First-principles data

| Compound | Space group | System | Functional | Result |
|---|---|---|---|---|
| BiAt | C2/m, #12 | arsenic replacing bismuth (3-fold site), sublattice concentration 1/12 | r²SCAN+D3(BJ) | lattice constant a 15.16 Å; lattice constant b 4.376 Å; lattice constant c 10.75 Å; mean distance from the doped site to its 3 nearest neighbours 2.785 Å; change in volume per atom -1.404 % |
| YZrBi | I4/mmm, #139 | - | r2SCAN | lattice constant a 4.334 Å; lattice constant c 16.98 Å; density 8.107 g/cm³; mean distance to the nearest neighbour 3.117 Å; shortest distance between two atoms 3.064 Å |
| Hf2Ni4ZnGa | P-3m1 | - | r2SCAN | lattice constant a 4.043 Å; lattice constant c 7.954 Å; density 10.72 g/cm³; mean distance to the nearest neighbour 2.490 Å; shortest distance between two atoms 2.432 Å |
| post-perovskite MgGeO3 | - | yttrium replacing magnesium, sublattice concentration 1/6 | r2SCAN | lattice constant a 2.890 Å; lattice constant b 9.479 Å; lattice constant c 7.021 Å; mean distance from the doped site to its 8 nearest neighbours 2.324 Å; change in volume per atom 5.756 % |